Simulation summary

B₄N₃As in P3m1, biaxially strained by +1.2% in the (0001) plane by GFN1-xTB (tight binding) → volume 8 Å³ per atom
Cs₂AsNO₆ in Pmm2 by SevenNet-l3i5 (machine-learned potential) → volume 21 Å³ per atom
Zn3CdO2SeS in P1 by r²SCAN → volume 17 Å³ per atom
A15 V3Ga in Pm-3n by r²SCAN → formation energy -0.2 eV per atom